{"compound": "InSbTe3", "system": "isolated sheet, +0.8% in-plane biaxial strain", "method": "PBE+D3(BJ)", "remark": "doubtful", "ionization energy [eV]": 5.24}
{"compound": "CoCrCl6", "system": "sheet, +2% uniaxial strain along a shortest lattice vector", "method": "DFT-PBEsol", "ionization energy [eV]": 6.43}
{"compound": "SnPtTe4", "system": "isolated sheet, +3.6% in-plane biaxial strain", "method": "RPBE", "ionization energy [eV]": 5.05}
{"compound": "MnBiScTe4", "system": "isolated sheet", "method": "DFT-PBE", "remark": "doubtful", "ionization energy [eV]": 5.37}
{"compound": "GeBi2Te4", "system": "sheet, +1% uniaxial strain along a shortest lattice vector", "method": "SCAN", "remark": "doubtful", "ionization energy [eV]": 4.80}
{"compound": "Mo2Se3Te", "system": "sheet", "method": "DFT (r2SCAN)", "remark": "doubtful", "ionization energy [eV]": 5.17}
{"compound": "WMo2S6", "system": "isolated sheet", "method": "HSE06@PBE", "ionization energy [eV]": 6.04}
{"compound": "GeSb2STe3", "system": "isolated sheet, uniaxially strained in-plane by +3%, normal to a shortest lattice vector, remaining dimensions unchanged", "method": "DFT (r2SCAN)", "remark": "doubtful", "ionization energy [eV]": 5.22}
{"compound": "BiSbSe3", "system": "isolated sheet, +1.5% in-plane biaxial strain", "method": "PBE0@PBE", "remark": "doubtful", "ionization energy [eV]": 6.39}
{"compound": "MoSeTe", "system": "isolated sheet", "method": "hybrid DFT (HSE06)", "remark": "doubtful", "ionization energy [eV]": 5.91}
{"compound": "MgCdCl4", "system": "sheet, +1.5% biaxial strain in its plane", "method": "HSE06@PBE", "ionization energy [eV]": 8.92}
{"compound": "ordered Cd0.5Zn0.5Cl2", "system": "isolated sheet, +3% in-plane biaxial strain", "method": "PW91", "ionization energy [eV]": 8.05}
{"compound": "SnSb2S2Te2", "system": "isolated sheet, -0.5% in-plane biaxial strain", "method": "r2SCAN+rVV10", "remark": "doubtful", "ionization energy [eV]": 4.58}
{"compound": "GeS", "system": "isolated sheet, at the lattice parameters of GeSe", "method": "hybrid DFT (HSE06)", "ionization energy [eV]": 5.76}
{"compound": "ordered Ge0.5Sn0.5Se2", "system": "isolated sheet, +0.8% in-plane biaxial strain", "method": "hybrid DFT (HSE06)", "ionization energy [eV]": 6.28}
{"compound": "NbReS4", "system": "isolated sheet, +1.2% in-plane biaxial strain", "method": "DFT-PBEsol", "ionization energy [eV]": 5.72}
{"compound": "HfSSe", "system": "sheet, +1.6% uniaxial strain along a shortest lattice vector", "method": "SCAN", "ionization energy [eV]": 6.11}
{"compound": "ordered MoSe0.5S1.5", "system": "isolated sheet, +1.6% uniaxial strain along the shortest lattice vector, other dimensions fixed", "method": "DFT-PBE", "ionization energy [eV]": 5.64}
{"compound": "ordered InSe0.5S0.5", "system": "isolated sheet, +1% in-plane biaxial strain", "method": "HSE06@PBE", "remark": "doubtful", "ionization energy [eV]": 6.46}
{"compound": "MgPbO2", "system": "isolated sheet", "method": "HSE06@PBE", "remark": "doubtful", "ionization energy [eV]": 4.99}
{"compound": "ordered MoS0.5Se1.5", "system": "isolated sheet", "method": "DFT-PBEsol", "remark": "doubtful", "ionization energy [eV]": 5.33}
{"compound": "Sc2Se2Te", "system": "isolated sheet, +1.2% in-plane biaxial strain", "method": "DFT (r2SCAN)", "ionization energy [eV]": 6.10}
{"compound": "WMoS2Se2", "system": "isolated sheet", "method": "PW91", "remark": "doubtful", "ionization energy [eV]": 5.38}
{"compound": "ZrSnS2Se2", "system": "isolated sheet, +2% uniaxial strain along the shortest lattice vector", "method": "optB88-vdW", "ionization energy [eV]": 6.19}